formula & space group & system & functional & result \\
\hline
PdIn₄ & P4/nbm & - & PBEsol & average DOS within approximately ±0.2 eV of the Fermi level 0.387 states/eV per atom \\
AgIn8 & I4/mmm & - & r2SCAN+SOC & average DOS within approximately ±0.2 eV of the Fermi level 0.421 states/eV per atom \\
Mg₃Rh₂Zn₄ & C2/m & - & PBEsol & average DOS within approximately ±0.2 eV of the Fermi level 0.351 states/eV per atom \\
BaIr4Si4 & I4/m & (001) surface, 6.1 Å film & LDA & average DOS within approximately ±0.2 eV of the Fermi level 0.655 states/eV per atom \\
Ir₄Cu(101) surface & I4/m & 9.6 Å thick film & r2SCAN & average DOS within approximately ±0.2 eV of the Fermi level 0.922 states/eV per atom \\
Fe4Al3 & - & (001) film, about 10 Å thick ({100} on the underlying cubic axes), with Ga for the outermost Al & WC & average DOS within approximately ±0.2 eV of the Fermi level 0.687 states/eV per atom; spin polarisation in the vicinity of the Fermi level -18.17 %; maximum local spin moment 2.143 Bohr magnetons \\
MgTi₅ & P6̄m2 & - & HSE06 & average DOS within approximately ±0.2 eV of the Fermi level 0.522 states/eV per atom \\
VPt₈(110) surface & I4/mmm & 11.7 Å thick film & HSEsol & average DOS within approximately ±0.2 eV of the Fermi level 0.777 states/eV per atom \\